Compound, Space group, Case, experimental value, Theory, Remark, Formation energy [eV]
orthorhombic Na3Ag2Cl5, No. 71, "neutral missing sodium atom (site 1 of 2), 30 atoms per supercell, pure elements as reference", -, PBE+D3, doubtful: it includes the strain energy of another functional's geometry, 3.88
Janus PtSSe, No. 156, "neutral antisite sulfur on the selenium sublattice, 27 atoms per supercell, pure elements as reference", -, PET-MAD-S 1.6 (machine-learned potential), doubtful: it includes the strain energy of another functional's geometry, -0.13
Nb2CAl MAX phase, -, "neutral missing aluminum atom, 32 atoms per supercell, pure elements as reference", -, PBEsol, -, 3.41
trigonal Ti3CN2, No. 164, "neutral missing carbon atom, 24 atoms per supercell, pure elements as reference", -, PBE, -, 1.07
rock-salt TiC, Fm-3m, "neutral C vacancy, 32-atom cell, Ti-rich", -, PET-MAD-S 1.6 (machine-learned potential), -, -1.43
SiO2, C2, "neutral O vacancy (site 1 of 5), 24-atom cell, O-rich", -, PBEsol, doubtful, 5.62
SnSb2Te4, R-3m, "neutral Sn interstitial, 28-atom cell, from the pure elements", -, rev-vdW-DF2, -, 1.80
orthorhombic ordered Cs0.5Rb0.5Cl0.75Br0.25, No. 25, "neutral lithium at an interstitial site, in-plane biaxial strain of +0.8%, (100)-oriented ({110} in the tetragonal setting), supercell size 32 atoms, elemental reference states", -, r2SCAN, doubtful: it includes the strain energy of another functional's geometry, 2.20
lithium fluoride, -, "neutral missing lithium atom, Li-rich environment, 32 atoms per supercell", -, PBE, -, 6.63
cubic rubidium hexabromoantimonate(IV), No. 225, "neutral native bromine interstitial, 36 atoms per supercell, pure elements as reference", -, PBEsol, -, 0.51
hexagonal LaCu2, No. 191, "neutral missing copper atom, La-rich environment, 36 atoms per supercell", -, PBEsol, -, 0.55
rhombohedral LaScH4, No. 166, "neutral missing lanthanum atom, 24 atoms per supercell, pure elements as reference", -, PBE, -, 2.88
monoclinic ordered Ge0.375Si0.625, No. 8, "neutral missing silicon atom (site 5 of 5), Ge-rich environment, 32 atoms per supercell", -, MACE-MPA-0 (machine-learned potential), -, 2.41
chalcopyrite copper aluminum disulfide, -, "neutral native copper interstitial, 32 atoms per supercell, pure elements as reference", -, PBEsol, -, 2.79
tetragonal RuPd4AlI2, No. 139, "neutral missing iodine atom, 32 atoms per supercell, pure elements as reference", -, PET-OMat-S (machine-learned potential), doubtful: it includes the strain energy of another functional's geometry, 1.21
Si3GeSn2, P1, "neutral Sn-on-Si antisite (site 4 of 6), 24-atom cell, from the pure elements", -, PET-OMAD-S (machine-learned potential), -, 0.04
rhombohedral antimony, -, "neutral vacancy, 32 atoms per supercell, pure elements as reference", "Sb (rhombohedral, R-3m): vacancy formation energy = 1.4 eV", MACE-MPA-0 (machine-learned potential), doubtful: it relaxed to a cell whose proportions differ from the given one's by over 8%, 1.11
WMoN2, Pmm2, "neutral W vacancy, 32-atom cell, from the pure elements", -, PBE, doubtful: it includes the strain energy of another functional's geometry, -2.57
trigonal Cd5ZnO6, No. 164, "neutral missing oxygen atom (site 1 of 3), 36 atoms per supercell, pure elements as reference", -, LDA, doubtful: it includes the strain energy of another functional's geometry, 3.72
rhombohedral ordered Hf0.2Zr0.8N, No. 166, "neutral missing zirconium atom (site 1 of 2), 30 atoms per supercell, pure elements as reference", -, PET-OMat-S (machine-learned potential), -, 2.98
rhombohedral ordered ScIn0.5Al0.5O3, No. 146, "neutral missing indium atom, 40 atoms per supercell, pure elements as reference", -, LDA, doubtful: it includes the strain energy of another functional's geometry, 8.42
tetragonal ordered Hf0.25Zr0.5Ti0.25O2, No. 82, "neutral copper at an interstitial site, 24 atoms per supercell, pure elements as reference", -, PBE, -, 4.44
orthorhombic ordered Cd0.2Zn0.8S0.8Se0.2, No. 44, "neutral missing zinc atom (site 4 of 4), 30 atoms per supercell, pure elements as reference", -, MACE-MPA-0 (machine-learned potential), -, 3.48
Sn3Ge2, Cm, "neutral Sn vacancy (site 2 of 6), 30-atom cell, Ge-rich", -, MACE-MPA-0 (machine-learned potential), -, 0.61